Compound; Case; Method; Remark; Lower principal strain of the electrode to fit the film (positive if tensile) [%]; Higher principal strain of the electrode to fit the film (positive if tensile) [%]
Mo/o-Hf0.5Zr0.5O2/Mo stack in short circuit ((001)-oriented Pca2_1 film, (110)-oriented metal); 8 cation layers, chemically ordered alloy, -2% biaxial epitaxial strain, body-centered cubic Mo strained into lattice match with the film, sharp-interface monodomain model, P relative to Fm-3m fluorite; r²SCAN+rVV10; not checked against measurements; -1.3; 0.5